Computed values

Compound, Space group, Functional, Remark, ΔE_f [eV/atom]
K2LiGaP2, #72, r2SCAN, -, -0.68
Hf2Zr4Si3, #38, PBEsol, -, -0.79
Hf6In2N, #164, HSE06, doubtful: it includes the strain energy of another functional's geometry, -0.53
Nb3HfO8, #47, PBEsol, -, -2.85